Computed values

Within HSE06, Er on Mo's site in 2H-MoTe2 (P63/mmc) is found to have a dNN(Er–Te) at q = -3 of 2.89 Å and an Er off-site displacement, q = -3 of 0.00 Å.